Computed values

H-terminated Si(100)-(2×1) (one H per dimer atom), intact adsorbed TaCl5, 0.85 nm⁻² coverage by r2SCAN on r2SCAN+rVV10 geometries -> shift of the vacuum level by the adsorbate (relative to the adsorbate-free surface) 0.36 eV
the gas-phase ligand exchange SiH3N(CH3)2 + SiH3N(CH3)2 → SiH2(N(CH3)2)2 + SiH4 by ωB97M-V//ωB97X-D3(BJ) (remark: not checked against measurements) -> reaction enthalpy at 298 K -26.3 kJ/mol, Gibbs energy of reaction at 100 °C and 1 bar -12.3 kJ/mol, Gibbs energy of reaction at 200 °C and 1 bar -7.8 kJ/mol, Gibbs energy of reaction at 300 °C and 1 bar -3.2 kJ/mol, Gibbs energy of reaction at 400 °C and 1 bar 1.5 kJ/mol
hafnium zirconate (space group Pc, #7), V_{Zr}–V_{O}, polar orthorhombic phase, Hf and Zr in alternate (001) planes, charge -3, spin 1/2, on the O site with 1 Hf and 2 Zr at a mean 2.11 Å, about C1 symmetry, nucleus: Hf with 7 O at 2.04 to 2.25 Å, 6.07 Å from the atom with the most spin by PBEsol on HSE06 geometries -> net spin on the atom (in its Voronoi cell) 0.003 electrons
clean (110) surface of tungsten, reaction Zr(NMe2)4 → C8H23N4Zr* + H* (by C-H scission; Zr(NMe2)4 = tetrakis(dimethylamido)zirconium) at a full inhibitor layer of acetylacetone (enol) (bound by Hacac → C5H7O2* + ½ H2; 2.7 per nm²), 1.48 nm² surface unit cell by rev-vdW-DF2//r2SCAN+rVV10 (remark: not checked against measurements; an unconfirmed saddle) -> transition-state energy (relative to the separated reactants) 1.35 eV, activation barrier (from the adsorbed state) 2.00 eV, shift of the transition-state energy by the inhibitor (inhibited less uninhibited surface, each at its best site) 4.56 eV
c-CH2CH2CH2CH2CH2CH/Pt(111) by rev-vdW-DF2 -> shortest bond from adsorbate C to surface Pt 2.12 Å, longest C-C bond length within the adsorbate 1.53 Å
gas-phase dissociative ionization e⁻ + AlMe2(NiPr2) → AlMe(NiPr2)⁺ + CH3 + 2 e⁻ by ωB97M-V//ωB97X-D3(BJ) (remark: not checked against measurements) -> thermochemical threshold energy at 0 K 9.02 eV
a free-standing (111) film of 5 cation layers cut from monoclinic (P21/c) ZrO2, at -1.5% biaxial strain, bare by r2SCAN+rVV10 (remark: the same calculation in HSE06 missed its lab check; the k-mesh can miss a band edge) -> ionisation energy (from the bulk band edge, mean of both faces) 7.37 eV
single Sr adatom on suspended graphene containing a triple vacancy by HSE06+rVV10 on r2SCAN+rVV10 geometries (remark: the same calculation in r2SCAN+rVV10 missed its lab check) -> binding energy (at its deepest site, against the free atom, positive if bound) 4.57 eV, energy relative to an adatom on the pristine sheet (at its deepest site) -3.55 eV
pristine iridium (111) substrate, O atom (bonded to 2 O, and to Ir of the surface) of intact adsorbed O3, 0.98 nm⁻² coverage by r2SCAN ΔSCF on r2SCAN+rVV10 geometries (remark: not checked against measurements; at best metastable, as a reacted form is lower) -> core-level O 1s binding-energy shift (relative to O bonded to 2 O in gaseous O3, after adding the adsorbate-free surface's work function) -8.96 eV, initial-state part of the O 1s shift (relative to O bonded to 2 O in gaseous O3, after adding the adsorbate-free surface's work function) -3.49 eV, final-state (screening) part of the O 1s shift (relative to O bonded to 2 O in gaseous O3, after adding the adsorbate-free surface's work function) -5.47 eV
NH3 overlayer on Rh(211), 1.07 nm² surface supercell by rev-vdW-DF2 -> mean adsorption energy per adsorbate (negative if bound) (0.9 per nm²) -1.21 eV, mean adsorption energy per adsorbate (negative if bound) (3.7 per nm²) -1.02 eV, mean adsorption energy per adsorbate (negative if bound) (5.6 per nm²) -0.85 eV, mean adsorption energy per adsorbate (negative if bound) (7.5 per nm²) -0.70 eV
antiperovskite SnY3C, r2SCAN lattice parameters and atomic positions by r2SCAN with spin–orbit coupling + Boltzmann transport with a constant mean free path (remark: the same calculation in r2SCAN missed its lab check) -> apparent carrier density from the size of the mean Hall coefficient at 295 K 0.895 ×10²² cm⁻³, Hall mobility at 295 K per nm of mean free path 3.09 cm²/(V s)
clean (111) surface of bixbyite In2O3, top In atom (originally bonded to 5 O) carrying 1 dmae (the surface has 1 H on its O atoms; dmae = 2-dimethylaminoethoxide), surface unit cell of 1.78 nm² by r2SCAN+rVV10 -> Bader charge of the In atom 1.93 e, total Bader charge of the ligands -0.63 e, outward displacement of the In atom 0.10 Å, length of the In atom's shortest bond to the surface 2.13 Å, number of the In atom's remaining bonds to the surface 5
the gas-phase oxidative addition MoCp(CO)(NO) + NH3 → MoH(NH2)Cp(CO)(NO) by ωB97X-D3(BJ) (ωB97X-V for some structures) -> reaction entropy at 298 K and 1 bar -154.3 J/(mol K), zero-point contribution to the reaction enthalpy 1.4 kJ/mol
InGaZnO4 in the amorphous state, O atom (bonded to 1 In, 1 Ga and 1 Zn; 3.18 Å from the defect) at an O vacancy (charge 0; the missing O was bonded to 3 In and 1 Zn; nearest metals In at 1.3 Å, In at 2.1 Å, Zn at 2.2 Å, In at 2.9 Å and Ga at 3.0 Å) by r2SCAN (remark: such values missed their lab check; a learned potential made the glass) -> quadrupole coupling C_Q of ¹⁷O 4.76 MHz, field-gradient asymmetry η 0.39
amorphous hydrogenated silicon with 10 at.% hydrogen content (simulated as H12Si108), one CH4 molecule, lowest-energy site in one cell, centered 2.86 Å from the nearest atom of the pristine glass, shortest contact H–Si 2.41 Å by r2SCAN+rVV10 (remark: not checked against measurements; a learned potential made the glass) -> solution energy (from the free gas, negative if bound) 0.73 eV, zero-point correction to the solution energy 0.09 eV
amorphous Si3N4, surface groups: 4.3 NH2/nm² + 4.3 NH/nm², reaction [C5H7O2]* + Ru(EtCp)(NC4H4) → EtCp* + [C5H7O2]Ru(NC4H4) (Ru(EtCp)(NC4H4) = (ethylcyclopentadienyl)(pyrrolyl)ruthenium) at a full inhibitor layer of acetylacetone (enol) (bound by Hacac + NH2* → C5H7O2* + NH3; 3.4 per nm²), less one molecule per cell,, 1.16 nm² surface unit cell by rev-vdW-DF2//r2SCAN+rVV10 (remark: not checked against measurements; from a constrained structure, not a true saddle; its edge-sharing tetrahedra may be unusually reactive; one patch of a glass that a learned potential made; the slab has a lower form) -> transition-state energy (relative to the separated reactants) 5.46 eV, activation barrier (from the adsorbed state) 6.18 eV